Simulation summary

SnZnSeTe in R3m
functional: rVV10
average volume per atom: 29.9 Å³ per atom

ilmenite-type ZnGeO3
functional: DFT-HSE06
average volume per atom: 9.9 Å³ per atom